{"formula": "indium gallium aluminum nitride In2Ga3Al3N8", "sg": "P3m1", "xc": "r2SCAN+rVV10", "calculated band gap [eV]": 1.41}
{"formula": "BiInOS2", "sg": "P4/nmm", "xc": "r2SCAN+D3(BJ)", "hole mass (harmonic mean over directions) [m_e]": 0.827}
{"formula": "indium gallium aluminum phosphide InGaAl5P7", "sg": "R3m", "xc": "HSE", "volume [Å³ per atom]": 21.2}
{"formula": "rubidium silver holmium fluoride Rb2AgHoF6", "sg": "P4/mcc", "xc": "r²SCAN", "remark": "doubtful: it includes the strain energy of another functional's geometry", "energy relative to the I4/m order [meV/atom]": 33.19}